DFT results

Rb2TlCl5 (I4mm) was studied in DFT-r2SCAN, where its absorption edge at α = 10 μm⁻¹ equals 3.159 eV, its reflectance (589 nm) equals 8.921 %, its index of refraction n for 589 nm light equals 1.852, its optical constant k at λ = 589 nm equals 0.000, its index of refraction n for 193 nm light equals 1.739 and its optical constant k at λ = 193 nm equals 0.058. MgY2Ag (Fm-3m) was studied in PET-OMat-S (machine-learned potential) (remark: without LO-TO splitting), where its highest-frequency Γ mode without LO–TO splitting equals 221 cm⁻¹. Sc2ZnGeN4 (I-42m) (using the ZnIn2GeN4 cell parameters) was studied in DFT-HSE06, where its theoretical energy gap equals 3.21 eV. YBO2Se (Cmc2_1) (-1.2% strain applied along the [010] axis) was studied in DFT-r2SCAN, where its V/N equals 19.2 A^3/atom. Ni5Al7 (Pmm2) was studied in N12, where its mean density of states in a window of roughly ±0.4 eV centred on EF equals 0.447 states/eV per atom. Within PET-OMAD-S (machine-learned potential), Pb3Sn2MgS6 (C2/m) (remark: without LO-TO splitting) is found to have a highest-frequency Γ mode without LO–TO splitting of 258 cm⁻¹. Sn2MoNb5 (P-4m2) was studied in DFT-r2SCAN, where its mean density of states in a window of roughly ±0.2 eV centred on EF equals 1.071 states/eV per atom. Within DFT-PBEsol, SnHgCuAgTe4 (I-4) is found to have a V/N of 31.0 A^3/atom. MnCo2Pd5 (Cmmm) was studied in SevenNet-0 (machine-learned potential), where its modulus of rigidity (Hill average) equals 36.50 GPa, its E_Hill equals 99.57 GPa, its VRH Poisson's ratio equals 0.364, its vL (polycrystal) equals 4.084 km/s, its isotropic aggregate VS equals 1.888 km/s and its ΘD (elastic) equals 260.9 K. InTa2Se2S2 (Imm2) was studied in DFT-PBEsol, where its V/N equals 22.1 A^3/atom. Within PET-OMat-S (machine-learned potential), NdScSb (I4/mmm) is found to have a formation energy from the elements of -0.86 eV/atom. SnNi5P (P4/mmm) was studied in DFT-PBEsol, where its bulk modulus B equals 199 GPa. Within DFT-PBEsol, Si5C3Ge2 (P3m1) is found to have a V/N of 13.6 A^3/atom. Cr2N (Pbcn) was studied in DFT-PBEsol, where its ΘD (elastic) equals 705.3 K. Within HSE06+D3(BJ), GeTeS4 (P2/m) is found to have a theoretical minimum direct band gap of 0.826 eV. HfCdF6 (P4/mmm) (P4/mmm chemical order, 33% hetero-pairs) was studied in mTASK, where its median ħω of optical transitions equals 14.99 eV. Ni3Fe (I4/mmm) was studied in DFT-r2SCAN, where its D_calc equals 8.878 g/cm3, its average nearest-neighbor distance equals 2.472 Å, its a equals 3.516 Å, its cell parameter along the c axis equals 14.04 Å and its mean distance d_avg of the 12 nearest atoms from the Fe site equals 2.485 Å. Mg3Sb2O8 (Cmce) was studied in DFT-PBEsol (remark: doubtful), where its reciprocal of the direction-averaged inverse hole effective mass equals 2.360 m0. Within rVV10, VS2H (R3m) is found to have a C13 of 14.88 GPa, a C33 of 49.64 GPa, a C44 of 11.68 GPa and a VRH Poisson's ratio of 0.265. Within vdW-DF2, RuLaBa2O6 (R-3) (+0.8% strain applied along the [1-100] axis) is found to have a net magnetization of 0.30 μB per atom. ULa2O6 (P-3m1) was studied in DFT-r2SCAN, where its effective mass of electrons equals 3.79 m0. V2MgS4 (Fd-3m) (up-up-down-down magnetic structure) was studied in DFT (LDA), where its net magnetization equals 0.00 μB per atom. Ni5Ti (F-43m) was studied in DFT-PBEsol, where its V/N equals 11.3 A^3/atom. Within HSE06+D3, Bi2Sb2STe5 (P2/m) is found to have a theoretical energy gap of 0.48 eV.